First-principles data

Compound	Space group	Method	Remark	Result
P4mm PbTiO3(100) on Fd-3m C(100)	-	r2SCAN+rVV10	-	minimum distance across the interface d_min 1.41 angstrom
Sb₂TeSe₂(0001) covered by YB₄(100)	-	r2SCAN+rVV10	-	minimum distance across the interface d_min 2.24 angstrom; interface dipole potential step ΔV -1.09 eV
hexagonal GaN(10-10) covered by Ti₂AlC(0001)	-	r2SCAN+rVV10	-	minimum distance across the interface d_min 2.02 angstrom; interface dipole potential step ΔV 0.684 eV
In₃CdZr₂	Cmmm	r2SCAN+rVV10	-	W_adh with GaN(10−10) (DFT, r²SCAN+rVV10) 2.28 J/m2; r2SCAN+rVV10 interface energy with GaN(10−10) 1.13 J/m2; adhesion-to-cohesion ratio for contact with GaN(10−10) at the r²SCAN-rVV10 level 0.86
Au(111)/RbSmSe₂(10-14) stack, coincidence cell 2	-	r2SCAN+rVV10 with HSE06 band edges	this method failed a lab check: a barrier's change between two metals on one substrate; 4f levels left out	electron barrier height 1.07 eV; hole barrier height 1.44 eV
ordered Hf₀.₅Zr₀.₅N	P4/mmm	r2SCAN	-	cell volume per atom 11.8 Å³ per atom
Au(100) covered by Ag₂F(01-11)	-	r2SCAN+rVV10	-	interface separation energy 1.80 J/m2; minimum distance across the interface d_min 2.59 angstrom; ΔΦ (film relative to the substrate) -0.447 eV
bilayer with WTe₂ on top of WSSe	-	r2SCAN+rVV10 with HSE06 band edges	-	conduction-band edge of the top layer above that of the bottom layer -0.257 eV
AlTaO₄(010) covered by RbI(100)	-	r2SCAN+rVV10	-	interface separation energy 0.324 J/m2; minimum distance across the interface d_min 2.91 angstrom; interface dipole potential step ΔV -0.526 eV
ZnSnAs₂(110) on MgMoO₄(110)	-	r2SCAN+rVV10 with HSE06 band edges	-	valence-band edge of the film above that of the substrate 3.28 eV; conduction-band edge of the film above that of the substrate -1.20 eV
MgAs₄(101) on SrTiO₃(100)	-	r2SCAN+rVV10 with HSE06 band edges	-	valence-band edge of the film above that of the substrate 2.71 eV; conduction-band edge of the film above that of the substrate 0.776 eV
ScN(100) covered by Nb₃Al₂C(100)	-	r2SCAN+rVV10	this method failed a lab check: work of separation	interface separation energy 2.53 J/m2